DFT results

Task: estimate the PBEsol result for ZrIn3 [I4/mmm].
Answer: mean atomic volume 22 Å3/atom

Task: estimate the HSE06 result for a neutral Ti monovacancy in cubic AlTiSr₂O₆ [Fm3̄m] (40-atom supercell).
Answer: density of states N(E) averaged over approximately EF ± 0.4 eV 0.559 states/eV per atom

Task: estimate the PBEsol result for a (10-10) film of NiGe (about 10 Å thick, with Pd for the outermost Ni).
Answer: work function 4.7 eV

Task: estimate the HSE06 result for the (110) surface of Ag4SnSb [P4/mmm] (10.5 Å film).
Answer: work function 4.4 eV